| Formula | Case | Method | Remark | Fermi-contact hyperfine coupling a for silicon-29 [MHz] | ²⁹Si anisotropic HFCC A_aniso (A∥ = A_iso + 2A_aniso) [MHz] |
|---|---|---|---|---|---|
| c-Si | interstitial Nb, charge +2, spin 3/2, about Td symmetry, nucleus: Si with 4 Si at 2.36 Å, 9.73 Å from the atom with the most spin, mean of 12 alike | PBEsol on HSE06 geometries | sensitive to the k-mesh; the isotropic part lacks core polarization | -1.03 | -0.20 |